DFT results

r2SCAN+rVV10 predicts that neutral v_Cd (site 2 of 2) in CdSbO₃ (R3) (30-atom supercell, elemental reference states) (remark: doubtful: it includes the strain energy of another functional's geometry) has an energy of formation of 1.71 eV.
DFT-r2SCAN gives neutral v_As (site 1 of 2) in ordered GaAs₀.₂₅Sb₀.₇₅ (Cm) (32-atom supercell) an average outward displacement of the defect's nearest neighbors of -0.192 Å and a largest displacement of a host atom of 0.831 Å.
DFT-HSE06 predicts that the (112̄0) face of FrZnAs (P6̄m2) (thickness t = 6.4 Å) has an average distance from each atom to its closest neighbor of 2.785 Å, a distance between the top and bottom atomic planes of the slab of 5.439 Å and a closest atom–atom distance of 2.319 Å.
DFT-r2SCAN predicts that WRu₅Si₄ (P4/mmm) has a unit-cell parameter a of 2.882 Å and a c lattice constant of 15.40 Å.
PBEsol+DMFT predicts that Ba₂ZrRuO₆ (Fm3̄m) has a largest local d moment surviving at long times in the paramagnet of 1.689 μ_B and a largest equal-time local magnetic moment of any d shell of 2.049 μ_B.
TM gives Ta3Bi2S6 (P63/mcm) a density of electronic states g(E) within roughly 0.4 eV on either side of the Fermi level of 0.378 states/eV per atom.
HSE12s gives ordered Zr₃Al₀.₅Ga₀.₅Se (Amm2) a density of electronic states g(E) within roughly 0.4 eV on either side of the Fermi level of 0.471 states/eV per atom and an energy relative to the composition-weighted average of Zr₃AlSe and Zr₃GaSe in their Cmcm forms of 0.189 meV per atom.
DFT (LDA) gives a (10-11) film of Ti3In2 (about 8 Å thick ({411} on the underlying cubic axes), with Al for the outermost In) a net spin moment of 0.36 μB per atom.
DFT-r2SCAN gives neutral v_Cd in ordered Cd₀.₂₅Zn₀.₇₅Se₀.₅Te₀.₅ (Amm2) (32-atom supercell) a total spin magnetic moment of the cell of 0.000 μ_B and a largest single-site spin moment (m_max) of 0.000 μ_B.
DFT-HSE06 predicts that the (100) surface of K2CdGeO4 (I-4) (14.7 Å film) has an ionization energy of 6.39 eV.
DFT-PBEsol predicts that Cd_Y in M'-yttrium tantalate (substitution level 1/4) has a total spin magnetic moment of the cell of 0.988 μ_B and a largest single-site spin moment (m_max) of 0.125 μ_B.
DFT-PBEsol predicts that TaVRuAl (F4̄3m) has an average volume per atom of 14.7 Å^3/atom.
PET-OMat-S (machine-learned potential) gives the (11-20) surface of SnGe3S2Se2 (R3m) (7.8 Å film) a γ_surf of 0.19 J/m^2.
SCAN+rVV10 gives Mg₂Al₃B₁₀ (P6/mmm) (remark: doubtful: it includes the strain energy of another functional's geometry) an E_form of -0.16 eV/atom.
rVV10 predicts that PtSnV2Se8 (C2/m) has an E_form of -0.41 eV/atom.
HISS gives the (0 1 0) face of iridium monosilicide (IrSi) (P2₁/c) (thickness t = 11.4 Å) a density of electronic states g(E) within roughly 0.2 eV on either side of the Fermi level of 0.186 states/eV per atom.
DFT (LDA) gives TaWReS₆ (Cm) a direction-averaged hole mass m_h (harmonic mean) of 0.777 mₑ.
DFT-HSE06 gives neutral Cu_Ag in Ag₂CuVTe₄ (P4̄2m) (32-atom supercell) a computed widest band gap in the vicinity of the Fermi level of 1.229 eV and a computed highest occupied to lowest unoccupied eigenvalue gap of 1.229 eV.
DFT-HSE06 predicts that the (1 1 0) face of elpasolite Rb₂NaNiF₆ (thickness t = 11.8 Å) (remark: doubtful: the result may owe much to the strain of another method's geometry) has an ionization energy of 7.73 eV.
AM05 predicts that a neutral La vacancy (site 5 of 5) in MgLa14Bi (P4/mmm) (32-atom cell) has a density of electronic states g(E) within roughly 0.4 eV on either side of the Fermi level of 1.470 states/eV per atom.
DFT-r2SCAN predicts that the (1 0 0) face of SrMg₂InGe (I4mm) (thickness t = 6.8 Å) has a density of electronic states g(E) within roughly 0.2 eV on either side of the Fermi level of 0.440 states/eV per atom.
CAM-B3LYP gives Fe_Si (site 2 of 2) in silica (SiO₂) (Ibam) (substitution level 1/12) a computed highest occupied to lowest unoccupied eigenvalue gap of 5.100 eV, a total spin magnetic moment of the cell of 4 μ_B and a largest single-site spin moment (m_max) of 3.165 μ_B.
As measured, As2Se3 (amorphous) has an optical gap of 1.76 eV (300 K, liquid quenched). GW (G0W0 from r2SCAN) gives arsenic triselenide (As₂Se₃) (C2/m) a computed widest band gap in the vicinity of the Fermi level of 0.974 eV and a computed highest occupied to lowest unoccupied eigenvalue gap of 0.974 eV.
DFT-HSE06 gives a film, in (110) orientation, of Sc₂CoGa (around 9 angstroms thick, outermost gallium swapped out for aluminum) a density of electronic states g(E) within roughly 0.2 eV on either side of the Fermi level of 0.531 states/eV per atom.